DFT results

| Crystal | Symmetry | Method | ΔHf [eV/atom] |
|---|---|---|---|
| I2K2Rb2S | I4/mmm, no. 139 | r2SCAN+rVV10 | -1.44 |
| Na6GeI8 | Fm-3m | r2SCAN+rVV10 | -1.23 |
| HfRu3Ta2 | Cmmm, no. 65 | DFT (r2SCAN) | -0.50 |
| Ca2Ga6Ir | C2/m, no. 12 | DFT (r2SCAN) | -0.53 |